Simulation summary

HSE06 hybrid DFT gives Ra2OsO6 (Fm-3m) a theoretical smallest direct band-gap energy E<sub>g</sub>,dir of 2.34 eV, a bandgap calculated with spin–orbit coupling (SOC) of 2.29 eV and a theoretical minimum direct band gap with spin-orbit coupling of 2.31 eV.

r2SCAN meta-GGA gives Rh<sub>2</sub>TiS<sub>4</sub> (C2/m) a B/G ratio of 1.78, a longitudinal elastic wave velocity (v<sub>l</sub>) of 5.83 km/s, a sound velocity v<sub>T</sub> (shear mode) of 3.31 km/s, an average speed of sound of 3.68 km/s, a Θ<sub>D</sub> of 426 K and a minimum phonon thermal conductivity of 1.0 W m⁻¹ K⁻¹.

r2SCAN meta-GGA predicts that Ir<sub>6</sub>CuGa<sub>5</sub> (Cmmm) has an Ir–Ga nearest-neighbor distance of 2.57 Å and an Ir–Cu nearest-neighbor distance of 2.62 Å.

r²SCAN+U+rVV10 gives Al<sub>2</sub>CrCl<sub>8</sub> (Pca2<sub>1</sub>) an electron band mass of 30.00 m0.

r²SCAN+U shifted to the HSE06 gap predicts that BaCo4InO7 (P1) has a theoretical onset–gap separation (E<sub>onset</sub> − E<sub>gap</sub>) of 0.18 eV, a threshold energy for direct absorption of 10 per micrometer of 3.07 eV, an absorption coefficient at 589 nm from direct transitions of 5.5 per μm and a η<sub>max</sub> of an ideal 0.5 μm thick solar cell (direct transitions only) of 21.6 %.

r2SCAN meta-GGA gives Pb<sub>2</sub>ZrTiO<sub>6</sub> (Cc) a hole effective mass at 4° from the normal to the ab plane of 0.47 m0, a hole effective mass along the b axis of 1.2 m0 and a hole effective mass at 4 degrees from the crystallographic a direction of 1.2 m0.

r²SCAN+rVV10 gives Eu<sub>3</sub>HgO (Pm-3m) a σ<sub>abs</sub>/V for a small spherical nanoparticle in water at λ = 400–700 nm of 31 μm²/μm³ and a σ<sub>abs</sub>/V for a small spherical nanoparticle in water at λ = 700–1350 nm of 11 μm²/μm³.

r²SCAN+rVV10 gives Ba2N2Te (C2/m) a zz component of the Ba electric-field-gradient tensor in its principal axis system of -8.20 ×10²¹ V/m², a η<sub>Q</sub>(Ba) of 0.76, an absolute value of the nuclear quadrupole coupling constant of barium of 46.8 MHz, a Ba NQR frequency ν<sub>NQR</sub> (highest line) of 25.5 MHz, a zz component of the N electric-field-gradient tensor in its principal axis system of -1.42 ×10²¹ V/m² and a η<sub>Q</sub>(N) of 0.13.

r2SCAN meta-GGA predicts that CaCu2Ga (P63/mmc) has an absolute value of the nuclear quadrupole coupling constant of copper of 30.5 MHz, a Cu NQR frequency ν<sub>NQR</sub> (highest line) of 15.2 MHz, a zz component of the Ga electric-field-gradient tensor in its principal axis system of 10.3 ×10²¹ V/m², a η<sub>Q</sub>(Ga) of 0.00, an absolute value of the nuclear quadrupole coupling constant of gallium of 42.7 MHz and a Ga NQR frequency ν<sub>NQR</sub> (highest line) of 21.4 MHz.

r²SCAN+U predicts that Ti<sub>2</sub>VO<sub>3</sub>(PO<sub>4</sub>) (P1) has an electron band mass of 6.90 m0.

r2SCAN meta-GGA gives Nb<sub>6</sub>AlSn (Pm-3) a density of states at the Fermi level with spin-orbit coupling of 1.31 per eV per atom.

r2SCAN meta-GGA gives TaNi<sub>6</sub>Cu<sub>5</sub> (P2/m) a Ni–Cu nearest-neighbor distance of 2.45 Å, a Cu–Cu nearest-neighbor distance of 2.48 Å and a Ta–Ni nearest-neighbor distance of 2.49 Å.

r²SCAN+rVV10 gives GdErH<sub>2</sub>Br<sub>4</sub> (P-6m2) a zz component of the Gd electric-field-gradient tensor in its principal axis system of 9.34 ×10²¹ V/m², a η<sub>Q</sub>(Gd) of 0.00, an absolute value of the nuclear quadrupole coupling constant of gadolinium of 287 MHz and a Gd NQR frequency ν<sub>NQR</sub> (highest line) of 143 MHz.

r2SCAN meta-GGA predicts that Pu<sub>3</sub>NH<sub>5</sub> (C2/c) has an electron band mass of 4.50 m0.

r²SCAN+rVV10 shifted to the HSE06 gap gives C<sub>20</sub>H<sub>22</sub>N<sub>4</sub>O<sub>6</sub> (P-1) a RI (long-wavelength limit) of 1.83, a high-frequency dielectric constant of 3.33, a refractive index n (λ = 589 nm) of 1.92, a long-wavelength birefringence of 0.356, a birefringence at 589 nm of 0.476 and a constringence of 10.

r2SCAN meta-GGA gives Mg<sub>4</sub>Rh<sub>7</sub>As<sub>6</sub> (Im-3m) a dip position in the reflection spectrum of 530 nm and a reflectance at the local minimum of the reflection spectrum of 47 %.